When Sb on the Te site in a sheet of Ag2TeI6 (1 in 4) is calculated with PBEsol, the work function is 5.7 eV.
We ran HSE06 on the PdPtCa2 (110) surface (space group No. 225) (9.7 Å film) and found that its work function is 3.0 eV.
When the VTi2O4 (100) surface (space group No. 43) (4.7 Å film) is calculated with r2SCAN (remark: doubtful), the work function is 3.4 eV.
We ran r2SCAN+SOC on the Hf2N (11-20) surface (space group No. 164) (14.4 Å film) and found that its work function is 3.2 eV.
When a freestanding sheet of GaYI (space group No. 164) (2 layers) is calculated with SG4, the work function is 4.1 eV.
When the ordered Mg0.8Zn0.2Cu (110) surface (space group No. 123) (6.5 Å film) is calculated with HSEsol, the work function is 4.1 eV.
When the (10-10) surface of ZrTi5 (space group P-62m) (4.4 Å film) is calculated with LDA, the work function is 3.6 eV.
When the Mo4V (100) surface (space group No. 12) (18.9 Å film) is calculated with HSE06, the work function is 4.1 eV.
When the Cu5Ni (11-20) surface (space group No. 164) (6.3 Å film) is calculated with r2SCAN, the work function is 4.4 eV.
When the Al2ZnSc2 (100) surface (space group No. 127) (13.1 Å film) is calculated with LDA, the work function is 3.6 eV.
We ran PBEsol on the Ag4TiSc (101) surface (space group No. 123) (12.8 Å film) and found that its work function is 4.4 eV.
When the (100) surface of YPd2Ge2 (space group I4/mmm) (8.4 Å film) is calculated with HSE06, the work function is 4.3 eV.
We ran PBEsol on a slab cut parallel to the (101) plane of CoCaSb2 (about 8 Å thick (on the ordered crystal's own axes), with Bi for the outermost Sb) and found that its work function is 4.1 eV.
When the GaAu (100) surface (space group No. 62) (12.1 Å film) is calculated with r2SCAN, the work function is 4.6 eV.
We ran r2SCAN on a slab cut parallel to the (100) plane of Nb2Se (about 14 Å thick, with V for the outermost Nb) and found that its work function is 4.0 eV.
We ran r2SCAN on the NiFeHf6 (100) surface (space group No. 139) (8.9 Å film) and found that its work function is 3.8 eV.